Calculated properties

| crystal | case | functional | remark | equilibrium charge state for EF = E_VBM of a-InGaZnO₄ [e] |
|---|---|---|---|---|
| missing O atom with N added, near the boundary of amorphous SiO₂ on amorphous InGaZnO₄ (model 2) | 6.6 Å into the amorphous InGaZnO4 from interface 1 | r²SCAN | one site in one model; shallow levels aren't counted; the passivant doesn't stay bonded at the defect; the defect moves or rebonds away from this site; includes a wider rearrangement of the stack; a more oxidized form may be more stable | 5 |
| O vacancy whose neighbors include 2 N in place of 2 O, near the interface of a-Al₂O₃ on a-InGaZnO₄ | 5.1 Å into the amorphous Al2O3 from interface 1 | r²SCAN | one site in one model; shallow levels aren't counted; the defect moves or rebonds away from this site; includes a wider rearrangement of the stack; a more oxidized form may be more stable | 6 |